DFT results

formula & space group & theory & remark & result \\
\hline
K2CoSnO4 & I-4 & r2SCAN+U & - & mean spins with what they induce (Co) 3 μB \\
CrGaTe$_3$ & P2$_1$/m, no. 11 & r2SCAN+rVV10 & - & mean spins with what they induce (Cr) 3 μB \\
Ba$_2$F$_6$Mn & P$\bar{3}$m1, no. 164 & r2SCAN+U & - & mean spins with what they induce (Mn) 5 μB \\
MnMo$_2$O$_8$ & P$\bar{1}$, no. 2 & r2SCAN+U+rVV10 & - & mean spins with what they induce (Mn) 3 μB \\
F$_6$IrTl$_2$ & P$\bar{3}$m1, no. 164 & r2SCAN & - & mean spins with what they induce (Ir) 1 μB \\
Na3Tl3VCl8 & R-3m & r2SCAN+U+rVV10 & - & mean spins with what they induce (V) 3 μB \\
Co$_3$Ge & P6$_3$/mmc, no. 194 & r2SCAN & - & mean spins with what they induce (Co) 1.45 μB \\
BaFe2I8 & C2/m & r2SCAN+U+rVV10 & - & mean spins with what they induce (Fe) 5 μB \\
ZrTiMoO6 & Pc & r2SCAN+U & - & mean spins with what they induce (Mo) 2 μB \\
C18H26CuN4O4 & P-1 & r2SCAN+rVV10 & - & mean spins with what they induce (Cu) 1 μB \\
CoLaNi & P$\bar{6}$m2, no. 187 & r2SCAN & With all its spins parallel, the crystal lies 34 meV per spin above this order in r2SCAN, which is far less than in the model. So its spins don't follow the model, and none of these values can be relied on & mean spins with what they induce (Co) 1.02 μB \\
Ni$_2$O$_6$Te & P4$_2$/mnm, no. 136 & r2SCAN & - & mean spins with what they induce (Ni) 1 μB \\
Ca$_2$Mg$_3$Y & P4/mmm, no. 123 & r2SCAN & - & mean spins with what they induce (Y) 0.32 μB \\
CaMn2Cl6 & C2/m & r2SCAN+U+rVV10 & - & mean spins with what they induce (Mn) 5 μB \\
AcO$_6$RhSb & P$\bar{3}$1c, no. 163 & r2SCAN & - & mean spins with what they induce (Rh) 1 μB \\
AsScY & I4/mmm, no. 139 & r2SCAN & - & mean spins with what they induce (Sc) 1.29 μB \\
marcasite-type NiSe$_2$ & - & r2SCAN & - & mean spins with what they induce (Ni) 1.5 μB \\
NiRh$_4$ & Immm, no. 71 & r2SCAN & - & mean spins with what they induce (Ni) 0.99 μB \\
F$_6$HgPdZn & P$\bar{3}$1c, no. 163 & r2SCAN & - & mean spins with what they induce (Pd) 2 μB \\
CrO$_6$RuSr$_2$ & C2/m, no. 12 & r2SCAN & - & mean spins with what they induce (Cr) 2.64 μB; mean spins with what they induce (Ru) 2.63 μB \\
Cl$_4$CrIn & C2/c, no. 15 & r2SCAN+U+rVV10 & - & mean spins with what they induce (Cr) 3 μB \\
Fe$_2$Ge$_2$La & I4/mmm, no. 139 & r2SCAN & - & mean spins with what they induce (Fe) 2.7 μB \\
Au$_6$Sc$_5$Ti & Immm, no. 71 & r2SCAN & - & mean spins with what they induce (Ti) 2.28 μB \\
CrFO$_4$P & C2/c, no. 15 & r2SCAN+U & - & mean spins with what they induce (Cr) 2 μB \\